Task: estimate the isotropic Eliashberg theory in r2SCAN result for Al2 Ca1 Ga2 N10 Ti5 (No. 156) (spin-orbit: if heavy).
Answer: isotropic Migdal–Eliashberg critical temperature 18.2 K

Task: estimate the isotropic Eliashberg theory in r2SCAN result for CaY₃C₆ (calcium yttrium carbide) (No. 161) (spin-orbit: if heavy).
Answer: isotropic Migdal–Eliashberg critical temperature 27.5 K

Task: estimate the isotropic Eliashberg theory in r2SCAN result for Tb₄CuAl₁₂ intermetallic (No. 229).
Answer: isotropic Migdal–Eliashberg critical temperature 0.0 K

Task: estimate the isotropic Eliashberg theory in PBEsol result for ScTi₄N₅ (scandium titanium nitride) (No. 139).
Answer: isotropic Migdal–Eliashberg critical temperature 8.4 K

Q: What does Eliashberg theory (on r2SCAN's linear response, with PBEsol's spin-orbit correction) give for In₂BiTe (indium bismuth telluride) (No. 123) (spin-orbit: if heavy)?
A: The isotropic Migdal–Eliashberg critical temperature is 3.4 K, the anisotropic Eliashberg Tc (r2SCAN, with any spin-orbit correction) is 3.5 K, the total EPC strength is 0.85, the logarithmic average phonon frequency ω_log in r2SCAN, including any spin-orbit correction is 7.0 meV, the γ (r2SCAN, with SOC correction if any) is 7.47 mJ/(mol K²) and the intrinsic London penetration depth from r²SCAN, with any correction for spin-orbit coupling is 48 nm.

Q: What does isotropic Eliashberg theory in PBEsol give for B1 Li3 O1 (No. 166)?
A: The isotropic Migdal–Eliashberg critical temperature is 3.1 K.

Task: estimate the Eliashberg theory (on r2SCAN's linear response, with PBEsol's spin-orbit correction) result for C6 Mo1 Sc1 Ti2 W2 (No. 160) (spin-orbit: if heavy).
Answer: isotropic Migdal–Eliashberg critical temperature 4.1 K, anisotropic Eliashberg Tc (r2SCAN, with any spin-orbit correction) 4.6 K, total EPC strength 0.61, logarithmic average phonon frequency ω_log in r2SCAN, including any spin-orbit correction 25.4 meV, γ (r2SCAN, with SOC correction if any) 9.58 mJ/(mol K²) and intrinsic London penetration depth from r²SCAN, with any correction for spin-orbit coupling 101 nm

Task: estimate the isotropic Eliashberg theory in r2SCAN result for As2 La1 O2 Ru2 Th1 (No. 99).
Answer: isotropic Migdal–Eliashberg critical temperature 0.0 K

Q: What does isotropic Eliashberg theory in PBEsol give for Li₃PtGe₃ (lithium platinum germanide) (No. 115)?
A: The isotropic Migdal–Eliashberg critical temperature is 0.0 K.

Q: What does isotropic Eliashberg theory in r2SCAN give for C1 O1 Zr2 (No. 141)?
A: The isotropic Migdal–Eliashberg critical temperature is 6.7 K.

Q: What does isotropic Eliashberg theory in r2SCAN give for CaNb2CN2 (P63/mmc) (spin-orbit: if heavy)?
A: The isotropic Migdal–Eliashberg critical temperature is 8.1 K.

Task: estimate the isotropic Eliashberg theory in PBEsol result for In₃S₄ (indium sulfide) (No. 166).
Answer: isotropic Migdal–Eliashberg critical temperature 1.3 K

Q: What does isotropic Eliashberg theory in PBEsol give for Ti4ZnB6 (Cmmm)?
A: The isotropic Migdal–Eliashberg critical temperature is 0.0 K.

Task: estimate the isotropic Eliashberg theory in r2SCAN result for zirconium sesquioxide (No. 115).
Answer: isotropic Migdal–Eliashberg critical temperature 0.2 K

Task: estimate the isotropic Eliashberg theory in r2SCAN result for Mg4BeB7 (P-6m2) (spin-orbit: if heavy).
Answer: isotropic Migdal–Eliashberg critical temperature 21.1 K

Task: estimate the isotropic Eliashberg theory in r2SCAN result for Y₄InN₃ (yttrium indium nitride) (No. 194) (spin-orbit: if heavy).
Answer: isotropic Migdal–Eliashberg critical temperature 0.2 K